Simulation summary

monoclinic CsAuClF$_2$ (C2/m, No. 12) | r2SCAN+SOC | atomic volume: 27.3 Å³ per atom
cubic Ti$_3$Zn$_3$N (Fd$\bar{3}$m, No. 227), Hf$_{\mathrm{Ti}}$, substitution level 1/12 | r²SCAN | DOS near E$_F$ (about ±0.4 eV): 0.678 states/eV per atom
(110) monoclinic Na$_5$H$_4$F surface (C2/m, No. 12), 9.5 Å thick film | HSE06 | calculated band-gap energy: 3.72 eV
stannite Cu2ZnSiTe4 (I-42m), Pb substituting for Cu, 1 in 8 | GGA-PBEsol | substitutional energy: 1.64 eV
(100) orthorhombic Ag$_2$SnTe$_3$ surface (Cmc2$_1$, No. 36), 6.7 Å thick film | HISS | calculated E$_g$^dir: 2.028 eV
(10$\bar{1}$0) trigonal MnNi$_3$Ga$_2$ surface (P$\bar{3}$m1, No. 164), 10.5 Å thick film | HSE06 | DOS near E$_F$ (about ±0.2 eV): 0.288 states/eV per atom | spin polarization around the Fermi energy: 2.42 % | largest single-site spin moment (m$_{max}$): 4.084 μ_B
(10$\bar{1}$1) rhombohedral Zn$_4$Al surface (R$\bar{3}$m, No. 166), 9.6 Å thick film | HSEsol (remark: doubtful) | DOS near E$_F$ (about ±0.2 eV): 0.263 states/eV per atom
SrCuNiF6 (C2) | GGA-PBEsol | largest single-site spin moment (m$_{max}$): 1.719 μ_B
triclinic MgMo$_3$S$_4$ (P$\bar{1}$, No. 2), Sc$_{\mathrm{Mg}}$, substitution level 1/4 | DD-RSH-CAM | calculated largest energy gap near the Fermi level: 1.074 eV | calculated ε(lowest unoccupied) − ε(highest occupied): 0.440 eV | net spin magnetization integrated over the cell: 1 μ_B | largest single-site spin moment (m$_{max}$): 0.326 μ_B
hexagonal TaWMo$_2$Co$_{12}$ (P$\bar{6}$m2, No. 187), Nb$_{\mathrm{Mo}}$, substitution level 1/6 | r2SCAN+rVV10 | DOS near E$_F$ (about ±0.4 eV): 0.619 states/eV per atom | spin polarization around the Fermi energy: -8.30 % | net spin magnetization integrated over the cell: 17.29 μ_B | largest single-site spin moment (m$_{max}$): 0.756 μ_B
monoclinic ordered MoSe$_{0.5}$S$_{1.5}$ (Pm, No. 6), nanosheet, layer count 1 | r2SCAN+rVV10 (remark: doubtful) | CBM depth below vacuum: 4.34 eV
AuCu2 (P63/mmc), neutral Cu vacancy (6-fold site), 36-atom cell, Cu-rich | r2SCAN+SOC (remark: doubtful: it includes the strain energy of another functional's geometry) | defect formation energy: 0.38 eV
B1 AlP | HSEsol | calculated band-gap energy: 0.00 eV [experiment: AlP (F-43m): band gap 2.52 eV]
monoclinic Zn$_3$STe$_2$ (Cc, No. 9) | r²SCAN | formation energy per atom: -0.67 eV/atom
(100) tetragonal HfIr$_2$In surface (I4/mmm, No. 139), 4.3 Å thick film | PET-MAD-S 1.6 (machine-learned potential) | surface energy γ: 1.97 J m⁻²
Y4SnBi2 (I-42d), Al substituting for Sn, 1 in 4 | r²SCAN | lattice constant a: 9.301 Å | c: 9.421 Å | mean dopant–neighbour distance over the 8 closest atoms: 3.151 Å | volumetric strain based on volume per atom: -0.348 %
TiMn2Sb (Fm-3m), (110) surface, 8.5 Å film | BEEF-vdW (remark: doubtful) | work function: 4.36 eV
monoclinic ordered Ga$_{0.6}$Al$_{0.4}$P (C2, No. 5) | HSE06 | calculated largest energy gap near the Fermi level: 2.287 eV | calculated ε(lowest unoccupied) − ε(highest occupied): 2.287 eV
Mg2HgZnS4 (I-42m), (100) surface, 5.7 Å film | HSE06 | CBM depth below vacuum: 3.46 eV
orthorhombic Cu$_2$CdSiS$_4$ (Pmn2$_1$, No. 31), Ge$_{\mathrm{Cd}}$, substitution level 1/4 | r²SCAN | substitutional energy: 1.83 eV
rhombohedral BaBiO3 (R-3), Se substituting for Bi (site 2 of 2), 1 in 6 | vdW-DF-C09 | calculated largest energy gap near the Fermi level: 0.603 eV | calculated ε(lowest unoccupied) − ε(highest occupied): 0.000 eV
orthorhombic ordered In$_{0.25}$Ga$_{0.75}$N (Pmm2, No. 25), O$_{\mathrm{N}}$ (next to 2 Ga and 2 In), substitution level 1/16 | HSE06 (remark: doubtful: it includes the strain energy of another functional's geometry) | substitutional energy: -1.29 eV
Ca5MgS6 (C2/m), (010) surface, 17.7 Å film | HSE12s | calculated band-gap energy: 3.36 eV
rhombohedral GaAl$_7$As$_4$Sb$_4$ (R3, No. 146), neutral Al$_{\mathrm{Sb}}$ (next to 4 Al), simulation box of 32 atoms | r²SCAN | mean radial shift ⟨Δr⟩ of the defect's first neighbours (negative if inward): -0.143 Å | maximum change in position of a host atom: 0.352 Å
La2Ti2O7 (C2/m), neutral O vacancy (site 1 of 3), 33-atom cell | HSE06 | mean radial shift ⟨Δr⟩ of the defect's first neighbours (negative if inward): -0.112 Å | maximum change in position of a host atom: 0.165 Å
3R-GaSe, Ru$_{\mathrm{Se}}$ (site 2 of 2), substitution level 1/14 | r2SCAN+rVV10 | lattice constant a: 3.747 Å | c: 22.92 Å | mean dopant–neighbour distance over the 3 closest atoms: 2.527 Å | volumetric strain based on volume per atom: -5.275 %
sulphotsumoite (Bi$_3$Te$_2$S) | HSE06+D3(BJ) | calculated ε(lowest unoccupied) − ε(highest occupied): 0.037 eV
triclinic Na$_4$Li$_4$HfSnO$_8$ (P$\bar{1}$, No. 2) | GGA-PBEsol (remark: doubtful: it relaxed to a cell whose proportions differ from the given one's by over 8%) | formation energy per atom: -2.11 eV/atom
cubic Rb$_2$TiBr$_6$ (Fm$\bar{3}$m, No. 225), In$_{\mathrm{Ti}}$, substitution level 1/4 | LDA (remark: doubtful) | net spin magnetization integrated over the cell: 0.485 μ_B | largest single-site spin moment (m$_{max}$): 0.046 μ_B
LaScC (Pmmn), neutral N interstitial, 36-atom cell | HSE06 | DOS near E$_F$ (about ±0.4 eV): 0.503 states/eV per atom
Sr3MgN (Pm-3m) | GGA-PBEsol | DOS near E$_F$ (about ±0.4 eV): 0.812 states/eV per atom
Hg3ZnTe4 (Pc) | BEEF-vdW | atomic volume: 36.1 Å³ per atom